crystal; case; method; result
(110) surface of molybdenum, initially bare, with 1.2 hydrogen atoms added per square nanometer; recoil ejection of H from the surface, one trajectory with 3.258 eV imparted along the outward normal to the topmost atom, H, held to the surface by 3 H-Mo bonds, 0.84 nm² surface cell at 0 K; r2SCAN molecular dynamics; "kinetic energy of the H along the normal (at 2.21 fs) 2.76 eV; kinetic energy of the H along the normal (at 4.76 fs) 1.78 eV; kinetic energy of the H along the normal (at 7.48 fs) 0.99 eV; kinetic energy of the H along the normal (at 12.16 fs) 0.43 eV; kinetic energy of the H along the normal (at 18.98 fs) 0.21 eV"
(110) surface of tungsten, initially bare, with 10.6 hydrogen atoms added per square nanometer; recoil ejection of H from the surface, one trajectory with 3.454 eV imparted along the outward normal to the topmost atom, H, held to the surface by 3 H-W bonds, 0.85 nm² surface cell at 0 K; r2SCAN molecular dynamics; "kinetic energy of the H along the normal (at 2.15 fs) 2.89 eV; kinetic energy of the H along the normal (at 4.65 fs) 1.82 eV; kinetic energy of the H along the normal (at 7.95 fs) 0.84 eV; kinetic energy of the H along the normal (at 12.65 fs) 0.39 eV; kinetic energy of the H along the normal (at 18.82 fs) 0.20 eV"